Calculated properties

We ran PBEsol+SOC on AlFeBiLaO₆ in R3 (remark: not the ground state) and found that its magnetization M is 0.5 μB per atom.
When stannite-type InMn₂CuSe₄ (under biaxial strain of -1.5% in the (001) plane) is calculated with r²SCAN+rVV10, the magnetization M is 0.0 μB per atom.
We ran DFT-HSE06 on MnAuO₂ in C2/m (using the AgMnO₂ cell parameters) and found that its magnetization M is 1.0 μB per atom.
We ran TASK on CoAu2CuSn2 in Immm (remark: not the ground state; doubtful: the run may have ended in a false, metastable or unconverged electronic or spin state) and found that its magnetization M is 0.3 μB per atom.